[r²SCAN] SrCuMnS₃ (P2₁/m): minimum Cu–S interatomic distance = 2.27 Å, minimum Mn–S interatomic distance = 2.36 Å, minimum Sr–S interatomic distance = 2.99 Å